Relaxed structures from a DFT study of B substituting for Si at the coincidence interface of Pnma NiSi(010) with Ta-terminated WC-type TaN(0001)

They can include metastable forms and reference structures, such as a clean host or a free molecule. Learned potentials proposed many of the starting structures, and made any amorphous part.

A periodic cell (BN57Ni72Si71Ta76), relaxed in r2SCAN with the first 58 atoms held:
277
Lattice="5.1101 5.5699 0 -15.3303 11.1397 0 -0.7997 1.3897 23.2833" pbc="T T T"
Ni -5.706 10.782 0.133
Si 3.203 4.311 0.188
Ni 1.537 6.147 0.25
Si -11.714 9.911 0.244
Ni -13.407 11.469 0.21
Si -9.02 13.521 0.212
Ni -1.057 0.913 0.331
Si 0.641 2.353 0.281
Si -1.726 4.547 0.31
Si -9.802 7.371 0.289
Si -7.123 8.72 0.261
Ni -8.191 11.133 0.304
Ni -10.764 12.067 0.304
Ni -5.947 6.6 0.428
Ni -0.877 6.773 0.406
Si -4.217 8.342 0.368
Si -1.801 9.191 0.352
Ni -3.2 11.145 0.428
Ni -3.438 6.082 0.469
Si 0.846 8.458 0.471
N -1.903 2.437 19.924
N 2.139 5.364 19.903
N 0.242 7.666 19.917
N -12.416 11.509 19.925
N -9.488 11.824 19.906
N -6.497 12.125 19.926
N -14.309 13.854 19.919
N -11.359 14.149 19.904
N -8.415 14.457 19.9
N -10.294 16.795 19.917
N -3.801 4.75 19.964
N -0.84 5.051 19.951
N -5.695 7.109 19.98
N -2.747 7.384 19.996
N -10.554 9.184 19.959
N -7.588 9.476 19.951
N -4.634 9.766 19.971
N -1.7 10.045 20.001
N -3.565 12.411 19.983
Ta 1.862 7.042 21.324
Ta -7.904 11.197 21.326
Ta -9.766 13.466 21.331
Ta -0.34 1.745 21.382
Ta 0.819 4.392 21.363
Ta -4.139 6.348 21.449
Ta -1.116 6.737 21.421
Ta -5.986 8.781 21.414
Ta -0.087 9.301 21.376
Ta -4.951 11.445 21.409
Ta -12.706 13.131 21.354
Ta -6.839 13.784 21.362
Ta -11.604 15.769 21.408
Ta -8.736 16.132 21.385
Ta -2.147 4.115 21.474
Ta -7.13 6.185 21.466
Ta -8.928 8.512 21.467
Ta -3.072 9.076 21.471
Ta -10.824 10.837 21.452
Si -7.171 12.472 1.839
Si -12.509 12.706 1.836
Ni -10.809 14.222 1.755
Si -9.96 16.374 1.758
Ni -0.779 3.149 1.95
Ni 1.779 3.714 1.901
Si 0.143 5.345 1.935
Si -9.853 10.757 1.932
Ni -8.225 14.821 1.87
Si 2.617 7.216 1.955
Ni -10.777 8.62 1.98
Ni -3.255 3.901 2.146
Si -4.982 5.391 2.111
Si -7.46 6.96 2.131
Ni -5.76 8.614 2.133
Si -2.361 7.162 2.16
Ni -0.659 8.708 2.227
Ni -8.233 9.204 2.204
Si -4.856 10.801 2.195
Ni -3.197 9.311 2.261
Ni -0.766 0.941 3.464
Si 3.48 4.316 3.463
Ni -13.506 11.398 3.519
Ni -10.921 12.096 3.512
Si -9.234 13.605 3.519
Si 0.924 2.44 3.555
Ni 1.793 5.872 3.625
Si -11.802 9.898 3.589
Si -1.6 4.419 3.704
Ni -8.366 11.415 3.659
Ni -3.32 5.893 3.814
Ni -0.739 6.578 3.755
Si -9.306 7.995 3.751
Si 0.951 8.088 3.785
Si -6.707 9.856 3.819
Ni -5.862 12.069 3.781
Ni -5.878 6.548 3.891
Si -4.219 8.07 3.87
Si -1.606 9.941 3.876
Ni -3.32 11.397 3.875
Ni -0.617 3.085 5.248
Ni 1.922 3.731 5.228
Si 2.825 7.144 5.249
Si -12.56 12.669 5.195
Ni -10.885 14.205 5.164
Ni -8.341 14.886 5.242
Si -10.018 16.401 5.166
Si 0.269 5.278 5.341
Si -10.044 10.835 5.26
Si -7.497 12.706 5.338
Ni -3.173 3.776 5.418
Ni -10.922 8.643 5.361
Ni -8.371 9.297 5.4
Si -4.891 5.268 5.512
Si -7.487 7.121 5.532
Si -2.321 7.158 5.456
Ni -0.631 8.663 5.495
Ni -3.229 9.309 5.54
Si -4.949 10.808 5.505
Ni -5.801 8.635 5.578
Ni -0.709 0.96 6.864
Si 0.93 2.513 6.941
Ni 1.911 5.878 6.932
Ni -13.558 11.446 6.893
Ni -11.016 12.114 6.919
Si -9.361 13.671 6.912
Si -11.799 15.439 6.883
Si -1.483 4.391 6.976
Ni -0.633 6.561 7.049
Si -11.884 9.912 7.001
Ni -8.513 11.441 6.966
Ni -3.237 5.842 7.095
Si -9.402 8.009 7.069
Si 1.054 8.067 7.109
Ni -5.98 12.105 7.119
Ni -5.862 6.514 7.205
Si -4.168 8.036 7.238
Si -6.866 9.902 7.181
Si -1.612 9.875 7.231
Ni -3.337 11.373 7.163
Ni 1.982 3.726 8.562
Si 3 7.114 8.608
Si -10.078 10.895 8.627
Si -12.593 12.64 8.599
Si -7.712 12.769 8.644
Ni -10.897 14.233 8.621
Ni -8.43 14.984 8.582
Si -10.193 16.519 8.648
Ni -0.5 3.294 8.665
Ni -3.01 3.774 8.69
Si -2.224 7.047 8.714
Ni -8.492 9.202 8.706
Si -4.819 5.224 8.81
Si 0.527 5.429 8.758
Si -7.539 7.107 8.838
Ni -11.081 8.65 8.816
Ni -5.854 8.633 8.811
Ni -0.495 8.585 8.811
Si -4.974 10.883 8.76
Ni -3.224 9.292 8.902
Ni -13.753 11.478 10.227
Si 0.785 2.492 10.429
Ni -3.231 5.655 10.425
Ni 2.502 5.681 10.418
Ni -5.865 6.536 10.435
Ni -11.157 12.147 10.381
Si -1.145 4.748 10.511
Si -9.778 7.662 10.502
Si -12.104 9.957 10.53
Ni -6.514 11.979 10.508
Si -12.162 14.56 10.509
Si -9.596 14.758 10.534
Ni 0.2 6.662 10.608
Si -4.227 7.957 10.591
Si -7.33 9.709 10.616
Si -1.468 9.992 10.613
Ni -3.212 11.504 10.577
Ni -1.685 2.447 10.661
B 4.577 6.112 10.687
Si 1.203 8.752 10.662
Ni -9.758 9.937 10.709
Si -8.855 12.181 10.652
Ni -2.008 7.838 10.771
Ni -5.061 9.977 10.761
Ta 0.75 4.39 12.628
Ta -12.737 13.171 12.64
Ta -0.337 1.729 12.747
Ta 1.816 6.988 12.701
Ta -13.77 10.516 12.707
Ta -9.743 13.475 12.737
Ta -6.696 13.8 12.664
Ta -11.613 15.847 12.682
Ta -2.291 4.079 12.758
Ta -7.019 6.109 12.785
Ta -4.093 6.425 12.773
Ta -1.177 6.625 12.774
Ta -8.816 8.507 12.772
Ta -5.959 8.747 12.768
Ta -3.061 9.152 12.751
Ta -0.11 9.324 12.768
Ta -10.796 10.908 12.776
Ta -7.828 11.164 12.78
Ta -4.896 11.478 12.77
N 2.102 5.347 14.142
N -11.358 14.155 14.141
N -1.934 2.406 14.183
N 1.026 2.723 14.157
N -3.846 4.757 14.23
N -0.867 5.028 14.197
N -8.63 6.829 14.235
N -5.68 7.104 14.243
N -2.757 7.411 14.212
N 0.198 7.662 14.191
N -10.5 9.184 14.184
N -7.531 9.472 14.235
N -4.635 9.771 14.219
N -1.684 10.045 14.24
N -12.414 11.506 14.172
N -9.43 11.814 14.218
N -6.47 12.127 14.203
N -8.348 14.451 14.168
N -10.26 16.786 14.173
Ta -0.321 1.736 15.606
Ta -2.213 4.069 15.63
Ta 0.752 4.369 15.58
Ta -1.14 6.709 15.636
Ta 1.823 7.005 15.6
Ta -8.915 8.493 15.644
Ta -0.064 9.347 15.644
Ta -10.803 10.836 15.624
Ta -7.837 11.136 15.636
Ta -4.884 11.425 15.648
Ta -12.694 13.175 15.582
Ta -9.728 13.476 15.606
Ta -6.762 13.775 15.604
Ta -11.62 15.807 15.586
Ta -8.654 16.11 15.6
Ta -7.045 6.139 15.668
Ta -4.093 6.422 15.656
Ta -5.964 8.781 15.657
Ta -3.018 9.065 15.654
N 2.1 5.347 17.034
N -12.421 11.517 17.046
N -14.302 13.861 17.037
N -11.349 14.154 17.032
N -8.383 14.454 17.044
N -10.27 16.787 17.041
N -1.932 2.421 17.055
N -3.821 4.758 17.091
N -0.859 5.052 17.068
N -5.697 7.111 17.108
N -2.747 7.402 17.1
N 0.213 7.692 17.072
N -10.536 9.178 17.068
N -7.575 9.468 17.087
N -4.618 9.756 17.099
N -1.669 10.04 17.107
N -9.461 11.813 17.059
N -6.496 12.115 17.069
N -3.541 12.402 17.101
Ta -0.323 1.743 18.491
Ta -2.203 4.081 18.529
Ta 0.757 4.376 18.491
Ta -1.133 6.713 18.527
Ta 1.834 7.013 18.485
Ta -8.931 8.495 18.54
Ta -5.973 8.778 18.543
Ta -0.056 9.351 18.529
Ta -10.819 10.834 18.516
Ta -7.856 11.132 18.502
Ta -4.897 11.424 18.534
Ta -12.7 13.177 18.481
Ta -9.745 13.476 18.478
Ta -6.78 13.776 18.503
Ta -11.623 15.814 18.486
Ta -8.665 16.111 18.493
Ta -7.051 6.137 18.56
Ta -4.091 6.421 18.553
Ta -3.016 9.063 18.559

A periodic cell (BN57Ni72Si71Ta76), relaxed in r2SCAN with the first 58 atoms held:
277
Lattice="5.1101 5.5699 0 -15.3303 11.1397 0 -0.7997 1.3897 23.2833" pbc="T T T"
Ni -5.706 10.782 0.133
Si 3.203 4.311 0.188
Ni 1.537 6.147 0.25
Si -11.714 9.911 0.244
Ni -13.407 11.469 0.21
Si -9.02 13.521 0.212
Ni -1.057 0.913 0.331
Si 0.641 2.353 0.281
Si -1.726 4.547 0.31
Si -9.802 7.371 0.289
Si -7.123 8.72 0.261
Ni -8.191 11.133 0.304
Ni -10.764 12.067 0.304
Ni -5.947 6.6 0.428
Ni -0.877 6.773 0.406
Si -4.217 8.342 0.368
Si -1.801 9.191 0.352
Ni -3.2 11.145 0.428
Ni -3.438 6.082 0.469
Si 0.846 8.458 0.471
N -1.903 2.437 19.924
N 2.139 5.364 19.903
N 0.242 7.666 19.917
N -12.416 11.509 19.925
N -9.488 11.824 19.906
N -6.497 12.125 19.926
N -14.309 13.854 19.919
N -11.359 14.149 19.904
N -8.415 14.457 19.9
N -10.294 16.795 19.917
N -3.801 4.75 19.964
N -0.84 5.051 19.951
N -5.695 7.109 19.98
N -2.747 7.384 19.996
N -10.554 9.184 19.959
N -7.588 9.476 19.951
N -4.634 9.766 19.971
N -1.7 10.045 20.001
N -3.565 12.411 19.983
Ta 1.862 7.042 21.324
Ta -7.904 11.197 21.326
Ta -9.766 13.466 21.331
Ta -0.34 1.745 21.382
Ta 0.819 4.392 21.363
Ta -4.139 6.348 21.449
Ta -1.116 6.737 21.421
Ta -5.986 8.781 21.414
Ta -0.087 9.301 21.376
Ta -4.951 11.445 21.409
Ta -12.706 13.131 21.354
Ta -6.839 13.784 21.362
Ta -11.604 15.769 21.408
Ta -8.736 16.132 21.385
Ta -2.147 4.115 21.474
Ta -7.13 6.185 21.466
Ta -8.928 8.512 21.467
Ta -3.072 9.076 21.471
Ta -10.824 10.837 21.452
Ni -10.794 14.217 1.747
Si -7.121 12.446 1.817
Si -12.495 12.704 1.833
Si -9.947 16.368 1.752
Ni -0.771 3.145 1.948
Ni 1.785 3.71 1.896
Si 0.148 5.342 1.934
Si -9.836 10.743 1.92
Ni -8.21 14.816 1.865
Si 2.625 7.215 1.952
Ni -10.759 8.613 1.974
Ni -3.247 3.895 2.146
Si -4.977 5.384 2.111
Si -7.444 6.941 2.139
Ni -5.744 8.588 2.136
Si -2.347 7.147 2.166
Ni -0.65 8.699 2.227
Ni -8.217 9.188 2.206
Si -4.837 10.776 2.19
Ni -3.179 9.294 2.264
Ni -0.746 0.933 3.456
Si 0.946 2.43 3.546
Si 3.499 4.308 3.451
Ni -13.477 11.387 3.511
Ni -10.89 12.082 3.5
Si -9.201 13.583 3.503
Ni 1.809 5.863 3.615
Si -11.773 9.885 3.58
Ni -8.335 11.394 3.639
Si -1.583 4.409 3.703
Si -9.277 7.962 3.742
Ni -3.304 5.879 3.819
Ni -0.724 6.568 3.764
Si 0.959 8.082 3.788
Si -6.68 9.83 3.818
Ni -5.835 12.04 3.778
Ni -5.854 6.523 3.902
Si -4.194 8.051 3.878
Si -1.583 9.915 3.894
Ni -3.297 11.366 3.882
Ni -10.843 14.192 5.149
Si -9.983 16.374 5.134
Ni -0.59 3.071 5.239
Ni 1.955 3.72 5.212
Si 2.845 7.131 5.231
Si -9.996 10.804 5.236
Si -12.512 12.671 5.163
Ni -8.298 14.859 5.22
Si 0.296 5.255 5.331
Ni -10.881 8.61 5.341
Si -7.459 12.675 5.324
Ni -3.143 3.766 5.414
Ni -8.335 9.258 5.392
Si -4.858 5.251 5.536
Si -7.456 7.078 5.546
Si -2.304 7.128 5.478
Ni -0.611 8.644 5.519
Si -4.923 10.768 5.503
Ni -5.775 8.6 5.574
Ni -3.203 9.276 5.562
Ni -0.667 0.952 6.808
Ni -13.479 11.42 6.831
Si 0.975 2.498 6.924
Ni 1.948 5.853 6.929
Ni -10.963 12.083 6.899
Si -9.303 13.627 6.886
Si -11.771 15.414 6.876
Si -1.452 4.37 6.979
Ni -0.599 6.529 7.031
Si -11.803 9.881 6.973
Ni -8.472 11.398 6.953
Si -9.363 7.964 7.061
Si 1.119 8.033 7.081
Ni -5.944 12.055 7.109
Ni -3.198 5.832 7.154
Ni -5.832 6.472 7.228
Si -6.845 9.837 7.195
Ni -3.315 11.336 7.175
Si -4.159 8.004 7.254
Si -1.58 9.832 7.29
Si -10.001 16.43 8.438
Ni -8.319 14.922 8.53
Ni 2.014 3.706 8.569
Si 3.049 7.05 8.601
Si -10.023 10.854 8.618
Si -12.534 12.639 8.554
Si -7.65 12.716 8.632
Ni -10.829 14.198 8.598
Ni -0.463 3.239 8.652
Ni -2.951 3.749 8.7
Si 0.512 5.391 8.732
Ni -8.46 9.122 8.734
Si -4.796 5.152 8.842
Si -2.157 7.092 8.758
Ni -0.345 8.511 8.758
Ni -11.011 8.606 8.795
Si -4.973 10.854 8.775
Si -7.489 7.007 8.886
Ni -5.851 8.564 8.858
Ni -3.257 9.288 8.864
Ni -13.641 11.463 10.159
Ni 2.287 5.627 10.411
Ni -3.189 5.724 10.43
Ni -11.101 12.127 10.355
Si 0.881 2.554 10.461
Si -1.153 4.713 10.489
Ni -5.812 6.314 10.527
Si -9.705 7.622 10.502
Si -12.05 9.921 10.517
Ni -6.471 11.954 10.511
Si -12.064 14.572 10.499
Si -9.467 14.718 10.484
Ni -1.701 2.46 10.643
Si 4.519 5.984 10.596
Ni 0.084 6.672 10.556
Si -4.199 7.904 10.592
Si 1.197 8.684 10.629
Si -7.324 9.685 10.636
Ni -3.175 11.382 10.575
Si -8.811 12.157 10.646
Ni -1.904 8.152 10.709
Ni -9.725 9.918 10.712
Ni -5.063 9.928 10.773
B -1.695 10.114 11.032
Ta 0.705 4.419 12.637
Ta -12.74 13.181 12.628
Ta -2.325 4.094 12.741
Ta -1.224 6.67 12.736
Ta 1.781 7.001 12.696
Ta -0.157 9.377 12.718
Ta -13.807 10.532 12.686
Ta -9.757 13.479 12.721
Ta -6.714 13.802 12.659
Ta -11.662 15.84 12.735
Ta -0.357 1.771 12.789
Ta -7.059 6.128 12.816
Ta -4.13 6.423 12.799
Ta -8.837 8.519 12.793
Ta -5.975 8.748 12.785
Ta -3.089 9.163 12.754
Ta -10.813 10.907 12.767
Ta -7.838 11.164 12.789
Ta -4.91 11.481 12.773
N -1.956 2.42 14.184
N 1.012 2.737 14.166
N -3.868 4.769 14.228
N -0.894 5.055 14.174
N 2.075 5.365 14.151
N -2.779 7.423 14.215
N 0.168 7.691 14.169
N -10.518 9.191 14.185
N -7.545 9.477 14.247
N -4.655 9.779 14.231
N -1.706 10.058 14.241
N -12.434 11.514 14.159
N -9.446 11.822 14.212
N -6.483 12.13 14.208
N -11.374 14.156 14.153
N -8.368 14.461 14.155
N -10.281 16.796 14.185
N -8.655 6.839 14.251
N -5.699 7.113 14.265
Ta -0.338 1.746 15.615
Ta -2.229 4.082 15.622
Ta 0.734 4.383 15.582
Ta -1.156 6.722 15.622
Ta 1.804 7.02 15.598
Ta -0.08 9.356 15.633
Ta -10.819 10.844 15.62
Ta -7.852 11.144 15.64
Ta -12.71 13.182 15.583
Ta -9.742 13.483 15.602
Ta -6.777 13.783 15.602
Ta -11.636 15.816 15.6
Ta -8.67 16.116 15.596
Ta -7.061 6.147 15.68
Ta -4.108 6.431 15.664
Ta -8.931 8.501 15.654
Ta -5.979 8.788 15.668
Ta -3.034 9.073 15.659
Ta -4.901 11.433 15.655
N 2.088 5.357 17.035
N -12.432 11.522 17.043
N -14.313 13.868 17.039
N -11.359 14.158 17.034
N -8.394 14.46 17.04
N -10.279 16.793 17.045
N -1.945 2.43 17.054
N -3.831 4.763 17.088
N -0.871 5.061 17.062
N -5.707 7.116 17.116
N -2.755 7.408 17.101
N 0.201 7.699 17.064
N -10.548 9.184 17.068
N -7.586 9.474 17.092
N -4.628 9.762 17.105
N -1.679 10.045 17.109
N -9.473 11.819 17.057
N -6.508 12.122 17.071
N -3.553 12.407 17.107
Ta -0.329 1.747 18.493
Ta -2.209 4.085 18.527
Ta 0.751 4.381 18.491
Ta -1.138 6.717 18.524
Ta 1.828 7.018 18.484
Ta -8.937 8.499 18.544
Ta -5.979 8.781 18.547
Ta -0.062 9.354 18.527
Ta -10.825 10.837 18.515
Ta -7.863 11.135 18.504
Ta -4.903 11.427 18.538
Ta -12.706 13.18 18.481
Ta -9.75 13.479 18.478
Ta -6.787 13.779 18.503
Ta -11.628 15.817 18.489
Ta -8.67 16.114 18.492
Ta -7.057 6.139 18.564
Ta -4.096 6.424 18.555
Ta -3.021 9.065 18.561

A periodic cell (BN57Ni72Si71Ta76), relaxed in r2SCAN with the first 58 atoms held:
277
Lattice="5.1101 5.5699 0 -15.3303 11.1397 0 -0.7997 1.3897 23.2833" pbc="T T T"
Ni -5.706 10.782 0.133
Si 3.203 4.311 0.188
Ni 1.537 6.147 0.25
Si -11.714 9.911 0.244
Ni -13.407 11.469 0.21
Si -9.02 13.521 0.212
Ni -1.057 0.913 0.331
Si 0.641 2.353 0.281
Si -1.726 4.547 0.31
Si -9.802 7.371 0.289
Si -7.123 8.72 0.261
Ni -8.191 11.133 0.304
Ni -10.764 12.067 0.304
Ni -5.947 6.6 0.428
Ni -0.877 6.773 0.406
Si -4.217 8.342 0.368
Si -1.801 9.191 0.352
Ni -3.2 11.145 0.428
Ni -3.438 6.082 0.469
Si 0.846 8.458 0.471
N -1.903 2.437 19.924
N 2.139 5.364 19.903
N 0.242 7.666 19.917
N -12.416 11.509 19.925
N -9.488 11.824 19.906
N -6.497 12.125 19.926
N -14.309 13.854 19.919
N -11.359 14.149 19.904
N -8.415 14.457 19.9
N -10.294 16.795 19.917
N -3.801 4.75 19.964
N -0.84 5.051 19.951
N -5.695 7.109 19.98
N -2.747 7.384 19.996
N -10.554 9.184 19.959
N -7.588 9.476 19.951
N -4.634 9.766 19.971
N -1.7 10.045 20.001
N -3.565 12.411 19.983
Ta 1.862 7.042 21.324
Ta -7.904 11.197 21.326
Ta -9.766 13.466 21.331
Ta -0.34 1.745 21.382
Ta 0.819 4.392 21.363
Ta -4.139 6.348 21.449
Ta -1.116 6.737 21.421
Ta -5.986 8.781 21.414
Ta -0.087 9.301 21.376
Ta -4.951 11.445 21.409
Ta -12.706 13.131 21.354
Ta -6.839 13.784 21.362
Ta -11.604 15.769 21.408
Ta -8.736 16.132 21.385
Ta -2.147 4.115 21.474
Ta -7.13 6.185 21.466
Ta -8.928 8.512 21.467
Ta -3.072 9.076 21.471
Ta -10.824 10.837 21.452
Si -7.167 12.463 1.83
Si -12.517 12.702 1.841
Ni -10.817 14.218 1.755
Si -9.967 16.372 1.761
Ni -0.792 3.137 1.946
Ni 1.767 3.703 1.901
Si 0.128 5.331 1.932
Si -9.863 10.754 1.928
Ni -8.233 14.82 1.87
Si 2.608 7.198 1.962
Ni -10.789 8.618 1.976
Si -4.994 5.365 2.096
Si -7.482 6.949 2.125
Ni -5.778 8.592 2.132
Ni -3.268 3.88 2.156
Si -2.375 7.139 2.164
Ni -0.675 8.684 2.225
Ni -8.255 9.187 2.191
Si -4.874 10.776 2.192
Ni -3.215 9.288 2.26
Ni -0.784 0.928 3.468
Si 3.457 4.299 3.47
Ni -13.516 11.393 3.522
Ni -10.93 12.091 3.515
Si -9.244 13.599 3.515
Si 0.9 2.438 3.565
Ni 1.763 5.845 3.622
Si -11.81 9.895 3.585
Ni -8.379 11.407 3.646
Si -1.622 4.388 3.712
Si -9.322 7.974 3.74
Ni -3.351 5.857 3.815
Ni -0.768 6.545 3.756
Si 0.918 8.053 3.783
Si -6.735 9.838 3.803
Ni -5.88 12.049 3.775
Ni -5.912 6.509 3.87
Si -4.251 8.026 3.851
Si -1.637 9.903 3.873
Ni -3.346 11.371 3.863
Si -10.031 16.374 5.147
Ni 1.888 3.718 5.248
Si 2.775 7.115 5.247
Si -12.577 12.681 5.187
Ni -10.895 14.19 5.168
Ni -8.344 14.872 5.237
Ni -0.659 3.057 5.265
Ni -10.931 8.629 5.347
Si -10.048 10.824 5.251
Si -7.504 12.688 5.33
Ni -3.222 3.728 5.418
Si 0.223 5.245 5.36
Ni -8.388 9.273 5.393
Si -4.954 5.215 5.494
Si -7.521 7.086 5.521
Si -2.367 7.104 5.459
Ni -0.68 8.612 5.497
Ni -3.283 9.263 5.519
Si -4.987 10.768 5.486
Ni -5.842 8.594 5.553
Ni -0.74 0.933 6.811
Ni 1.877 5.859 6.949
Ni -13.546 11.455 6.87
Ni -11.024 12.107 6.919
Si -9.353 13.643 6.905
Si -11.838 15.418 6.89
Si 0.833 2.557 7.009
Si -1.575 4.304 7.026
Si -11.866 9.907 6.986
Ni -8.521 11.414 6.959
Ni -3.331 5.74 7.061
Ni -0.696 6.504 7.056
Si -9.424 7.986 7.06
Si 0.994 8.038 7.148
Ni -3.399 11.345 7.146
Ni -5.992 12.067 7.103
Ni -5.925 6.451 7.213
Si -4.258 7.974 7.197
Si -1.708 9.848 7.183
Si -6.891 9.855 7.176
Si -10.064 16.446 8.456
Ni 1.937 3.764 8.606
Si -2.38 6.981 8.617
Si 3.006 7.091 8.636
Si -10.071 10.875 8.626
Si -12.608 12.686 8.579
Si -7.691 12.732 8.635
Ni -10.886 14.221 8.612
Ni -8.375 14.943 8.554
Ni -0.706 8.524 8.692
Ni -8.505 9.153 8.715
Ni -0.531 3.479 8.822
Ni -3.115 3.619 8.822
Si -4.888 5.068 8.806
Si 0.515 5.588 8.841
Ni -11.067 8.629 8.806
Ni -5.904 8.574 8.833
Si -5.021 10.838 8.751
Si -7.568 7.036 8.856
Ni -3.329 9.195 8.884
Ni -13.7 11.49 10.186
Ni -5.894 6.363 10.443
Ni -11.131 12.147 10.36
Si 0.858 2.566 10.463
Si -1.16 5.112 10.548
Ni 2.2 5.626 10.478
Si -9.756 7.644 10.499
Si -1.615 9.813 10.519
Si -12.085 9.958 10.523
Ni -6.502 11.964 10.506
Si -12.113 14.607 10.511
Si -9.543 14.755 10.512
Ni -3.438 5.314 10.62
Si 4.421 6.034 10.581
Ni 0.312 7.231 10.626
Si -4.358 7.901 10.598
Si -7.351 9.694 10.622
Ni -3.241 11.43 10.581
Si -8.842 12.161 10.65
Ni -1.74 2.546 10.686
Ni -2.17 7.58 10.715
Ni -9.752 9.922 10.713
Ni -5.093 9.952 10.761
B -3.574 3.254 10.998
Ta -12.706 13.177 12.639
Ta 0.77 4.416 12.676
Ta 1.859 7.041 12.713
Ta -3.05 9.135 12.728
Ta -0.031 9.363 12.679
Ta -13.759 10.52 12.705
Ta -9.725 13.475 12.738
Ta -6.69 13.801 12.659
Ta -11.618 15.836 12.734
Ta -0.3 1.765 12.775
Ta -2.195 4.116 12.78
Ta -7.022 6.094 12.764
Ta -4.068 6.452 12.787
Ta -1.107 6.711 12.787
Ta -8.818 8.507 12.781
Ta -5.965 8.744 12.776
Ta -10.789 10.911 12.772
Ta -7.82 11.162 12.784
Ta -4.89 11.468 12.77
N -1.904 2.436 14.201
N 1.054 2.744 14.174
N -3.803 4.773 14.203
N -0.823 5.07 14.213
N 2.12 5.369 14.164
N -8.622 6.826 14.231
N -5.671 7.105 14.238
N -2.722 7.426 14.216
N 0.244 7.713 14.186
N -10.494 9.185 14.183
N -7.527 9.471 14.239
N -4.625 9.771 14.213
N -1.658 10.048 14.214
N -12.404 11.511 14.173
N -9.422 11.815 14.219
N -6.463 12.126 14.202
N -11.341 14.153 14.161
N -8.34 14.455 14.169
N -10.246 16.795 14.19
Ta -0.306 1.749 15.619
Ta -2.19 4.093 15.637
Ta 0.771 4.388 15.598
Ta -1.117 6.733 15.639
Ta 1.844 7.027 15.61
Ta -8.908 8.492 15.646
Ta -3.002 9.073 15.643
Ta -0.044 9.367 15.622
Ta -13.755 10.544 15.603
Ta -10.795 10.837 15.624
Ta -7.83 11.137 15.638
Ta -4.876 11.425 15.646
Ta -12.681 13.18 15.589
Ta -9.718 13.478 15.609
Ta -6.754 13.776 15.604
Ta -11.605 15.818 15.604
Ta -7.032 6.141 15.657
Ta -4.075 6.433 15.654
Ta -5.953 8.781 15.656
N 2.113 5.36 17.044
N -12.413 11.519 17.048
N -14.29 13.869 17.046
N -11.34 14.156 17.038
N -8.376 14.456 17.045
N -10.259 16.793 17.049
N -1.919 2.434 17.061
N -3.81 4.769 17.085
N -0.845 5.069 17.075
N -5.689 7.114 17.104
N -2.734 7.412 17.098
N 0.227 7.709 17.069
N -10.53 9.178 17.068
N -7.568 9.468 17.087
N -4.609 9.758 17.096
N -1.658 10.046 17.098
N -9.455 11.814 17.06
N -6.49 12.115 17.069
N -3.533 12.402 17.098
Ta -0.318 1.748 18.496
Ta -2.197 4.088 18.531
Ta 0.763 4.383 18.497
Ta -1.127 6.721 18.528
Ta 1.841 7.021 18.488
Ta -8.927 8.495 18.54
Ta -5.969 8.779 18.541
Ta -0.05 9.358 18.524
Ta -10.815 10.834 18.516
Ta -7.853 11.132 18.502
Ta -4.892 11.424 18.533
Ta -12.695 13.178 18.484
Ta -9.74 13.476 18.48
Ta -6.777 13.776 18.503
Ta -11.617 15.817 18.491
Ta -8.66 16.112 18.495
Ta -7.046 6.139 18.556
Ta -4.086 6.426 18.551
Ta -3.011 9.067 18.556
